formula, system, functional, remark, C_Q (e²qQ/h) of ¹⁷O [MHz], η (EFG)
amorphous InGaZnO4, "O atom (bonded to 3 Ga; 3.96 Å from the defect) at an O vacancy (charge 0; the missing O was bonded to 1 In and 2 Zn; nearest metals Zn at 1.9 Å, In at 1.9 Å, Zn at 2.3 Å, Ga at 2.8 Å and Ga at 3.0 Å)", r2SCAN, such values missed their lab check; a learned potential made the glass, 5.29, 0.28